First-principles data

* C₁₄H₁₂N₂O₄ [P1̄], under biaxial strain of -1.6% in the (001) plane: HSE06+D3 (remark: doubtful: the cell may not be fully relaxed) calculated minimum vertical band gap 4.236 eV, hole eff. mass (directional harmonic avg.) 4.537 m_e